DFT results

| formula | space group | system | theory | remark | substitution energy [eV] |
|---|---|---|---|---|---|
| 3R β-CuCNS | R3m | Ge substituting for Cu, 1 in 16 | hybrid DFT (HSE06) | - | 3.23 |
| C3 Hf5 Sn2 | #12 | P<sub>C</sub> (site 2 of 2), sublattice concentration 1/9 | r2SCAN+D3(BJ)+SOC | doubtful: it includes the strain energy of another functional's geometry | 0.68 |
| ilmenite CdSnO3 | R-3 | Ca substituting for Sn, 1 in 8 | r2SCAN+D3(BJ)-ATM | - | 1.85 |
| Ca1 Ga4 O7 | #15 | Rh<sub>Ga</sub> (site 2 of 2), sublattice concentration 1/8 | MS-PBEl | doubtful: it includes the strain energy of another functional's geometry | 5.18 |
| Sn3PtS5Se3 | Pm | N substituting for S (site 1 of 5), 1 in 10 | PET-OMat-S+D3(BJ) (machine-learned potential) | - | 2.57 |
| Ga4 In4 P1 Sb7 | #6 | Pb<sub>Ga</sub> (site 1 of 4), sublattice concentration 1/8 | DFT (r2SCAN) | doubtful | 1.02 |
| ScInGe2O7 | C2 | Zr substituting for Sc, 1 in 4 | DFT-PBEsol | - | 1.26 |
| MgGa2Te4 | I-4 | Cd substituting for Mg, 1 in 5 | PET-OMat-S (machine-learned potential) | - | 0.74 |
| Al1 Ca2 Rh4 Si3 | #21 | As<sub>Si</sub> (4-fold site), sublattice concentration 1/9 | DFT (r2SCAN) | - | 0.17 |
| Cd3 Mg3 S1 Se5 | #8 | Li<sub>Mg</sub> (site 2 of 3), sublattice concentration 1/9 | MACE-MPA-0 (machine-learned potential) | - | 0.38 |
| Ga4 In4 S1 Se7 | #8 | Fe<sub>Ga</sub> (site 1 of 4), sublattice concentration 1/8 | DFT (r2SCAN) | doubtful: it includes the strain energy of another functional's geometry | 1.63 |
| BaYP2O8 | P-3m1 | Cl substituting for O (1-fold site), 1 in 24 | DFT (r2SCAN) | - | -0.88 |
| Nb1 Ta15 | #65 | Ti<sub>Ta</sub> (site 2 of 7), sublattice concentration 1/45 | DFT-PBEsol | - | 0.13 |
| Ba1 Ga4 O7 | #15 | S<sub>O</sub> (site 3 of 4), sublattice concentration 1/14 | hybrid DFT (HSE06) | doubtful: it includes the strain energy of another functional's geometry | 2.16 |
| Au2 Ca1 In1 | #225 | Hg<sub>Au</sub>, sublattice concentration 1/16 | r2SCAN+SOC | - | 0.29 |
| C15 TiCo<sub>2</sub> | #227 | In<sub>Ti</sub>, sublattice concentration 1/8 | PET-OMat-S (machine-learned potential) | - | 1.03 |
| potassium metatantalate | #15 | Ca<sub>K</sub>, sublattice concentration 1/8 | DFT (r2SCAN) | - | -0.90 |
| Nb2Ni9Cu | P4/mmm | Au substituting for Cu, 1 in 4 | PET-OMat-S (machine-learned potential) | - | 0.29 |
| fluorite-type PtAl2 | Fm-3m | Sn substituting for Pt, 1 in 16 | r2SCAN+rVV10 | doubtful | 2.75 |
| B4P2AsSb | Cm | S substituting for As, 1 in 4 | DFT (LDA) | doubtful: it includes the strain energy of another functional's geometry | 0.89 |
| Al5 Cu1 | #123 | Si<sub>Al</sub> (site 1 of 3), sublattice concentration 1/20 | PET-OMAD-S (machine-learned potential) | - | 0.25 |
| Br1 I5 Ti2 | #38 | Se<sub>I</sub> (site 2 of 3), sublattice concentration 1/20 | r2SCAN+D3(BJ) | doubtful: the cells may differ in a second way, such as a distortion that only some of them made, so their differences needn't come from the stated change | 0.01 |
| Mg2BeRh5B2 | P4/mbm | Ga substituting for B, 1 in 8 | DFT-PBEsol | - | 1.60 |
| YGe2NbO8 | I-4m2 | Fe substituting for Ge (site 1 of 2), 1 in 6 | hybrid DFT (HSE06) | doubtful: it includes the strain energy of another functional's geometry | 2.67 |
| Zn8S3Se2Te3 | Pm | Sb substituting for Se (site 2 of 2), 1 in 4 | AM05 | doubtful: it includes the strain energy of another functional's geometry | 1.94 |
| Ni3Ti-type TiPd<sub>3</sub> | - | W<sub>Pd</sub> (site 2 of 2), sublattice concentration 1/36 | DFT (r2SCAN) | doubtful | 2.44 |
| KTe3O6F | R-3 | Rb substituting for K, 1 in 4 | SOGGA | - | 0.04 |
| Ga3 Mg10 Zn3 | #189 | Sn<sub>Mg</sub> (next to 3 Ga, 2 Mg and 3 Zn), sublattice concentration 1/20 | hybrid DFT (HSE06) | doubtful: it includes the strain energy of another functional's geometry | 0.43 |
| L12 TaCo<sub>3</sub> | #221 | Ga<sub>Co</sub>, sublattice concentration 1/24 | BLYP | doubtful: it includes the strain energy of another functional's geometry | 0.15 |
| germanium(IV) selenide | #122 | Bi<sub>Ge</sub>, sublattice concentration 1/16 | DFT-PBEsol | - | 1.21 |
| La2 Pd1 Si3 | #69 | Ba<sub>La</sub> (next to 4 Pd and 8 Si), sublattice concentration 1/8 | r2SCAN+SOC | doubtful: it includes the strain energy of another functional's geometry | 1.23 |
| β-zinc molybdenum oxide | - | Si<sub>Mo</sub>, sublattice concentration 1/4 | hybrid DFT (HSE06) | doubtful: two programs disagree under PBEsol | 2.24 |